Computed values

Crystal; Space group; Method; Remark; Energy of mixing from YIr and YAg in the Pm-3m structure [meV/atom]
Y3Ag2Ir; P-3m1; LDA (VWN); doubtful: it includes the strain energy of another functional's geometry; -34.94